First-principles data

| compound | system | theory | remark | log10 of the Ru(0001)/Si$_3$N$_4$ uptake rate ratio at 150 °C | log10 of the Ru(0001)/Si$_3$N$_4$ uptake rate ratio at 250 °C | log10 of the Ru(0001)/Si$_3$N$_4$ uptake rate ratio at 350 °C |
|---|---|---|---|---|---|---|
| clean Ru(0001) vs. a-Si$_3$N$_4$ bearing 4.3 NH$_2$/nm² and 4.3 NH/nm² | initial uptake of bis(ethylcyclopentadienyl)ruthenium after the inhibitor trimethoxy(propyl)silane (100 Pa; a layer with a one-molecule gap in each cell wherever it stays), precursor partial pressure 10 Pa | transition-state theory on optB88-vdW//r²SCAN+rVV10 (no better than guessing on published processes) | r2SCAN+rVV10 missed its lab check on sticking probabilities; first steps on ideal surfaces, not a film's selectivity; one patch of a glass that a learned potential made; the slab has a lower form; this approach missed its lab check on selectivity; uptake on Si3N4 is rough | 20.4 | 17.5 | 15.5 |